First-principles data

* CuBi₂S₃F in P2₁/m, #11: PBEsol+D3 volume per atom 19 Å3/atom
* Cs2Ge2Se5 in P21/c: DFT (r2SCAN) volume per atom 39 Å3/atom
* C₇H₈O₂Te in P-1, #2: r2SCAN+D3(BJ)-ATM volume per atom 11 Å3/atom
* VTa₈ in I4/mmm, #139: r2SCAN+SOC volume per atom 18 Å3/atom